DFT results

Crystal, Symmetry, Case, Method, Remark, Result
Al1 C1 Ta1 Zr1, P6₃mc, -, PBEsol, -, formation energy -0.7 eV per atom
Ga1 Mg1 Pd2, P6₃/mmc, -, PBEsol, -, bulk modulus K 115 GPa
B2 Na1 Nb1 O6, R3̄, -, N12, -, V/N 11 A^3/atom
kesterite-type Li₂CuPS₄, -, -, PBEsol, -, bulk modulus K 48 GPa
Al4As3Sb, Pmm2, -, r2SCAN, -, longest Al bond length in the first coordination shell 2.640 Å
In5PAs2Sb2, C2/m, +6.75% shear strain between [001] and [010], MS-PBEl, -, mean density of states in a window of roughly ±0.2 eV centred on E_F 0.478 states/eV per atom
Ag2 Be1 Se4 Ti1, I4̄2m, -, r2SCAN, without LO-TO splitting, highest optical phonon frequency at Γ 417 cm^-1
M'-YTaO₄, P2/c, ε_biax = -0.5% in the (010) plane, r2SCAN+SOC, -, E_strained − E_unstrained 0.699 meV atom⁻¹; half-trace of the in-plane stress tensor (compression negative) -1.837 GPa
Co1 Ge4 La2 Mn3, C222, -, PBEsol, -, V/N 17 A^3/atom
B2 N1 P1, R3m, ε_biax = +4.5% in the (101̄0) plane, SevenNet-l3i5 (machine-learned potential), -, V/N 9 A^3/atom
SrMgSb, I4/mmm, at 2 GPa, r2SCAN, -, V/N 28 A^3/atom
Na2 S4 Sn1 Sr1, I4̄2m, -, PBEsol+D3, -, formation energy -1.4 eV per atom